DFT results

According to r²SCAN, Sc5HfPd6 (Immm, #71) has a width of the energy range where the principal components of Re ε differ in sign of 0.00 eV and a mean imaginary dielectric constant ε₂ due to interband transitions at wavelengths of 800 to 2500 nm of 11.
At the r²SCAN level, Sc3Mg3Zn2 (R3m, #160) shows a width of the energy range where the principal components of Re ε differ in sign of 0.00 eV and a mean imaginary dielectric constant ε₂ due to interband transitions at wavelengths of 800 to 2500 nm of 34.
According to r²SCAN, Ca5Mg2In (Pbam, #55) has a width of the energy range where the principal components of Re ε differ in sign of 0.00 eV and a mean imaginary dielectric constant ε₂ due to interband transitions at wavelengths of 800 to 2500 nm of 38.
According to r²SCAN, Mg2Ag5Al5 (Pmmm) has a width of the energy range where the principal components of Re ε differ in sign of 0.00 eV and a mean imaginary dielectric constant ε₂ due to interband transitions at wavelengths of 800 to 2500 nm of 45.
According to r²SCAN, LaPdAgAl2 (P4/nmm, #129) has a width of the energy range where the principal components of Re ε differ in sign of 0.00 eV and a mean imaginary dielectric constant ε₂ due to interband transitions at wavelengths of 800 to 2500 nm of 35.
At the r²SCAN level, Sr3Zn2In (Cmmm) shows a width of the energy range where the principal components of Re ε differ in sign of 0.00 eV and a mean imaginary dielectric constant ε₂ due to interband transitions at wavelengths of 800 to 2500 nm of 24.
According to r²SCAN, ZrAu2Zn8 (Immm, #71) has a width of the energy range where the principal components of Re ε differ in sign of 0.00 eV and a mean imaginary dielectric constant ε₂ due to interband transitions at wavelengths of 800 to 2500 nm of 45.
At the r²SCAN level, BaRh4As2 (P42/mnm, #136) shows a width of the energy range where the principal components of Re ε differ in sign of 0.00 eV and a mean imaginary dielectric constant ε₂ due to interband transitions at wavelengths of 800 to 2500 nm of 38.
According to r²SCAN, Ca2MgIn6 (P-3m1, #164) has a width of the energy range where the principal components of Re ε differ in sign of 0.00 eV and a mean imaginary dielectric constant ε₂ due to interband transitions at wavelengths of 800 to 2500 nm of 54.
At the r²SCAN level, YZrFe8B2 (P6/mmm) shows a width of the energy range where the principal components of Re ε differ in sign of 0.00 eV and a mean imaginary dielectric constant ε₂ due to interband transitions at wavelengths of 800 to 2500 nm of 42.
According to r²SCAN, Sc3PtAg2 (P4/mmm) has a width of the energy range where the principal components of Re ε differ in sign of 0.00 eV and a mean imaginary dielectric constant ε₂ due to interband transitions at wavelengths of 800 to 2500 nm of 15.
According to r²SCAN, CaRh6Sn3Si (P-6m2, #187) has a width of the energy range where the principal components of Re ε differ in sign of 0.00 eV and a mean imaginary dielectric constant ε₂ due to interband transitions at wavelengths of 800 to 2500 nm of 37.
At the r²SCAN level, Pt12AuIn3 (P4/mmm, #123) shows a width of the energy range where the principal components of Re ε differ in sign of 0.00 eV and a mean imaginary dielectric constant ε₂ due to interband transitions at wavelengths of 800 to 2500 nm of 52.
At the r²SCAN level, Ca2IrSn8 (P4/mmm, #123) shows a width of the energy range where the principal components of Re ε differ in sign of 0.00 eV and a mean imaginary dielectric constant ε₂ due to interband transitions at wavelengths of 800 to 2500 nm of 75.
At the r²SCAN level, AgSF (P-1, #2) shows a width of the energy range where the principal components of Re ε differ in sign of 1.28 eV and a mean imaginary dielectric constant ε₂ due to interband transitions at wavelengths of 800 to 2500 nm of 13.
At the r²SCAN level, Y2Mg6Zr (P6/mmm, #191) shows a width of the energy range where the principal components of Re ε differ in sign of 0.00 eV and a mean imaginary dielectric constant ε₂ due to interband transitions at wavelengths of 800 to 2500 nm of 39.